Calculated properties

At the HSE06 level, orthorhombic BaCaCuZn4Ge3 [Pmm2] (1 + 1 superlattice) shows a density of states within about 0.4 eV of the Fermi level of 0.276 states/eV per atom.
According to HSE06, tetragonal Cu3Sn [I4/mmm] has a density of states within about 0.4 eV of the Fermi level of 0.201 states/eV per atom.
According to r2SCAN, monoclinic HfZrTiN [Cm] (1 + 1 superlattice) has a density of states within about 0.4 eV of the Fermi level of 0.660 states/eV per atom.
At the LDA level, tetragonal SrAuP [I-4m2] shows a density of states within about 0.4 eV of the Fermi level of 0.247 states/eV per atom.
At the PBEsol level, monoclinic MoCoNi3 [Cm] shows a density of states within about 0.4 eV of the Fermi level of 1.270 states/eV per atom, a spin polarisation near the Fermi level of -16.79 % and a largest spin moment on one atom of 0.683 μB.
According to PBEsol, orthorhombic Mo2NiPt [Pmm2] (3 + 3 superlattice) has a density of states within about 0.4 eV of the Fermi level of 0.759 states/eV per atom.
According to MGGAC, orthorhombic TiGe [Pnma] has a density of states within about 0.4 eV of the Fermi level of 0.406 states/eV per atom.
At the HSE06 level, Ti3Sn [Pm-3m] shows a density of states within about 0.4 eV of the Fermi level of 0.862 states/eV per atom.
At the TM level, CrFeIr2 [Pmm2] (1 + 1 superlattice) shows a density of states within about 0.4 eV of the Fermi level of 0.936 states/eV per atom.
According to LDA+SOC, cubic TiCr2 [Fd-3m] has a density of states within about 0.4 eV of the Fermi level of 0.691 states/eV per atom.
At the LDA level, hexagonal Ba4Pt2AuZn [P-6m2] shows a density of states within about 0.4 eV of the Fermi level of 0.762 states/eV per atom.
According to r2SCAN, orthorhombic Y2GaSn2 [Immm] has a density of states within about 0.4 eV of the Fermi level of 0.477 states/eV per atom.
According to rev-vdW-DF2, orthorhombic W2HfVS8 [Pmm2] (1 + 1 superlattice) has a density of states within about 0.4 eV of the Fermi level of 0.531 states/eV per atom.
At the AM05 level, AgCO3 [R-3c] shows a density of states within about 0.4 eV of the Fermi level of 0.477 states/eV per atom.
At the PBEsol level, hexagonal YNi2Sb [P6_3/mmc] shows a density of states within about 0.4 eV of the Fermi level of 0.645 states/eV per atom.
According to mBEEF, O1-LiTiS2 has a density of states within about 0.4 eV of the Fermi level of 0.504 states/eV per atom.
At the vdW-DF level, HfZrN2 [P63/mmc] shows a density of states within about 0.4 eV of the Fermi level of 0.122 states/eV per atom.
At the GFN1-xTB (tight binding) level, hexagonal TiSe [P-6m2] shows a density of states within about 0.4 eV of the Fermi level of 3.571 states/eV per atom.
According to r2SCAN, rutile NbO2 [P4_2/mnm] has a density of states within about 0.4 eV of the Fermi level of 0.433 states/eV per atom.
According to r²SCAN+rVV10, trigonal PtTeS [P3m1] has a density of states within about 0.4 eV of the Fermi level of 0.272 states/eV per atom.
At the PBEsol level, Ba2MgCu3Sb2P2 [Pm] (2 + 2 superlattice) shows a density of states within about 0.4 eV of the Fermi level of 0.236 states/eV per atom.
At the MN12-SX level, tetragonal Y3PSbAs [P4/mmm] (1 + 1 superlattice) (remark: doubtful: the k-mesh, or the interpolation on it, may be too coarse) shows a density of states within about 0.4 eV of the Fermi level of 0.053 states/eV per atom.
At the MS2 level, B2 PdCu shows a density of states within about 0.4 eV of the Fermi level of 1.117 states/eV per atom.
According to PBEsol, orthorhombic Au4CuIn [Cmmm] has a density of states within about 0.4 eV of the Fermi level of 0.286 states/eV per atom and a highest zone-centre vibration of the computed cell of 172.4 cm⁻¹.